Calculated properties

DFT (r2SCAN) gives Cl substituting for Ir at the Σ3 (112)[1-10] symmetric tilt grain boundary in CsCl-type IrAl (substituting on the most open Ir site, one solute atom per 0.88 nm²) (remark: not checked against measurements) an E_seg relative to a substitutional site in bulk IrAl (negative if bound) of -0.22 eV.